DFT (r2SCAN) gives Cd2OSe [Pnma, #62] a principal EFG component Vzz at the O site of -1.61 ×10²¹ V/m², a (Vxx − Vyy)/Vzz at the O site of 0.55, a magnitude of the O quadrupole coupling constant of 0.996 MHz, a highest ν_NQR(O) of 0.284 MHz, a principal EFG component Vzz at the Se site of 8.70 ×10²¹ V/m² and a (Vxx − Vyy)/Vzz at the Se site of 0.45.

DFT (r2SCAN) predicts that Ti8MnSi2 [Immm, #71] has a principal EFG component Vzz at the Mn site of 5.44 ×10²¹ V/m², a (Vxx − Vyy)/Vzz at the Mn site of 0.43, a magnitude of the Mn quadrupole coupling constant of 43.4 MHz, a highest ν_NQR(Mn) of 12.6 MHz, a principal EFG component Vzz at the Si site of -1.39 ×10²¹ V/m² and a (Vxx − Vyy)/Vzz at the Si site of 0.76.

r2SCAN+rVV10 gives Cs2PoI4 [I4/mmm, #139] a principal EFG component Vzz at the I site of 46.6 ×10²¹ V/m², a (Vxx − Vyy)/Vzz at the I site of 0.11, a magnitude of the I quadrupole coupling constant of 776 MHz and a highest ν_NQR(I) of 232 MHz.

DFT (r2SCAN) gives Y2ZnAl2 [C2/m, #12] a principal EFG component Vzz at the Zn site of 3.38 ×10²¹ V/m², a (Vxx − Vyy)/Vzz at the Zn site of 0.41, a magnitude of the Zn quadrupole coupling constant of 9.96 MHz and a highest ν_NQR(Zn) of 2.90 MHz.

r2SCAN+U gives Ba2NiIr3O12 [C2/m, #12] a principal EFG component Vzz at the Ba site of 1.34 ×10²¹ V/m², a (Vxx − Vyy)/Vzz at the Ba site of 0.69, a magnitude of the Ba quadrupole coupling constant of 7.67 MHz, a highest ν_NQR(Ba) of 4.13 MHz, a principal EFG component Vzz at the Ni site of -1.04 ×10²¹ V/m² and a (Vxx − Vyy)/Vzz at the Ni site of 0.49.

DFT (r2SCAN) gives K3Zn2F7 [I4/mmm] a principal EFG component Vzz at the Zn site of -1.11 ×10²¹ V/m², a (Vxx − Vyy)/Vzz at the Zn site of 0.00, a magnitude of the Zn quadrupole coupling constant of 3.28 MHz and a highest ν_NQR(Zn) of 0.983 MHz.

DFT (r2SCAN) gives Mn2Te3 [P63/mcm] a principal EFG component Vzz at the Mn site of -0.09 ×10²¹ V/m², a (Vxx − Vyy)/Vzz at the Mn site of 0.00, a magnitude of the Mn quadrupole coupling constant of 0.694 MHz, a highest ν_NQR(Mn) of 0.208 MHz, a principal EFG component Vzz at the Te site of 12.5 ×10²¹ V/m² and a (Vxx − Vyy)/Vzz at the Te site of 0.84.

DFT (r2SCAN) predicts that Bi2O2(AsO4) [P21/c, #14] has a principal EFG component Vzz at the As site of 3.90 ×10²¹ V/m², a (Vxx − Vyy)/Vzz at the As site of 0.86, a magnitude of the As quadrupole coupling constant of 29.3 MHz and a highest ν_NQR(As) of 16.4 MHz.

r2SCAN+rVV10 predicts that C12H16Cl6N2O3 [P2/c, #13] has a principal EFG component Vzz at the N site of 3.50 ×10²¹ V/m², a (Vxx − Vyy)/Vzz at the N site of 0.49, a magnitude of the N quadrupole coupling constant of 1.73 MHz and a highest ν_NQR(N) of 1.51 MHz.

r2SCAN+rVV10 predicts that AgCuTiTe3 [C2/m, #12] has a principal EFG component Vzz at the Ti site of -3.22 ×10²¹ V/m², a (Vxx − Vyy)/Vzz at the Ti site of 0.12, a magnitude of the Ti quadrupole coupling constant of 19.2 MHz and a highest ν_NQR(Ti) of 4.11 MHz.

DFT (r2SCAN) predicts that Ca2ZnPN [P21/m] has a principal EFG component Vzz at the N site of 2.46 ×10²¹ V/m², a (Vxx − Vyy)/Vzz at the N site of 0.66, a magnitude of the N quadrupole coupling constant of 1.22 MHz and a highest ν_NQR(N) of 1.11 MHz.

DFT (r2SCAN) predicts that BaPdZnGa2 [I-4m2, #119] has a principal EFG component Vzz at the Ba site of -3.77 ×10²¹ V/m², a (Vxx − Vyy)/Vzz at the Ba site of 0.00, a magnitude of the Ba quadrupole coupling constant of 21.5 MHz, a highest ν_NQR(Ba) of 10.8 MHz, a principal EFG component Vzz at the Pd site of 10.1 ×10²¹ V/m² and a (Vxx − Vyy)/Vzz at the Pd site of 0.00.

DFT (r2SCAN) predicts that Sc3RuB7 [Cmcm] has a principal EFG component Vzz at the Ru site of -1.37 ×10²¹ V/m², a (Vxx − Vyy)/Vzz at the Ru site of 0.75, a magnitude of the Ru quadrupole coupling constant of 15.3 MHz and a highest ν_NQR(Ru) of 4.21 MHz.

r2SCAN+rVV10 gives C8H10CuN6S2 [P-1, #2] a principal EFG component Vzz at the Cu site of -8.19 ×10²¹ V/m², a (Vxx − Vyy)/Vzz at the Cu site of 0.55, a magnitude of the Cu quadrupole coupling constant of 43.5 MHz and a highest ν_NQR(Cu) of 22.8 MHz.

r2SCAN+rVV10 predicts that C16H14IN5 [P21, #4] has a principal EFG component Vzz at the I site of 108 ×10²¹ V/m², a (Vxx − Vyy)/Vzz at the I site of 0.05, a magnitude of the I quadrupole coupling constant of 1790 MHz and a highest ν_NQR(I) of 537 MHz.

DFT (r2SCAN) gives Ca2Ni4GaSi3 [P-4m2, #115] a principal EFG component Vzz at the Ca site of 1.07 ×10²¹ V/m², a (Vxx − Vyy)/Vzz at the Ca site of 0.16, a magnitude of the Ca quadrupole coupling constant of 1.06 MHz, a highest ν_NQR(Ca) of 0.226 MHz, a principal EFG component Vzz at the Ga site of -3.43 ×10²¹ V/m² and a (Vxx − Vyy)/Vzz at the Ga site of 0.00.

r2SCAN+rVV10 gives Zn2P2Se6 (zinc phosphorus triselenide) [R-3, #148] a principal EFG component Vzz at the Se site of 43.9 ×10²¹ V/m² and a (Vxx − Vyy)/Vzz at the Se site of 0.06.

r2SCAN+rVV10 predicts that KTh2Se6 [Immm, #71] has a principal EFG component Vzz at the K site of 0.65 ×10²¹ V/m², a (Vxx − Vyy)/Vzz at the K site of 0.38, a magnitude of the K quadrupole coupling constant of 0.941 MHz, a highest ν_NQR(K) of 0.482 MHz, a principal EFG component Vzz at the Th site of 11.8 ×10²¹ V/m² and a (Vxx − Vyy)/Vzz at the Th site of 0.20.

r2SCAN+rVV10 gives C18H17NO4 [P-1] a principal EFG component Vzz at the N site of -3.80 ×10²¹ V/m², a (Vxx − Vyy)/Vzz at the N site of 0.10, a magnitude of the N quadrupole coupling constant of 1.88 MHz and a highest ν_NQR(N) of 1.46 MHz.

DFT (r2SCAN) predicts that ScB12H12 [C2/c] has a principal EFG component Vzz at the Sc site of -3.97 ×10²¹ V/m², a (Vxx − Vyy)/Vzz at the Sc site of 0.23, a magnitude of the Sc quadrupole coupling constant of 21.1 MHz and a highest ν_NQR(Sc) of 4.50 MHz.

DFT (r2SCAN) gives BiB3S6 [P1, #1] a principal EFG component Vzz at the Bi site of 66.9 ×10²¹ V/m², a (Vxx − Vyy)/Vzz at the Bi site of 0.41, a magnitude of the Bi quadrupole coupling constant of 683 MHz and a highest ν_NQR(Bi) of 112 MHz.

DFT (r2SCAN) predicts that Hf3FeAl3Ge2 [P-62m, #189] has a principal EFG component Vzz at the Hf site of -10.7 ×10²¹ V/m², a (Vxx − Vyy)/Vzz at the Hf site of 0.21, a magnitude of the Hf quadrupole coupling constant of 872 MHz, a highest ν_NQR(Hf) of 186 MHz, a principal EFG component Vzz at the Fe site of -0.15 ×10²¹ V/m² and a (Vxx − Vyy)/Vzz at the Fe site of 0.00.

DFT (r2SCAN) predicts that Ba2F5 [Ibam, #72] has a principal EFG component Vzz at the Ba site of 4.58 ×10²¹ V/m², a (Vxx − Vyy)/Vzz at the Ba site of 0.42, a magnitude of the Ba quadrupole coupling constant of 26.2 MHz and a highest ν_NQR(Ba) of 13.5 MHz.

r2SCAN+rVV10 predicts that Ga2Te2S [Cc, #9] has a principal EFG component Vzz at the S site of -10.9 ×10²¹ V/m², a (Vxx − Vyy)/Vzz at the S site of 0.26, a magnitude of the S quadrupole coupling constant of 18.3 MHz and a highest ν_NQR(S) of 9.27 MHz.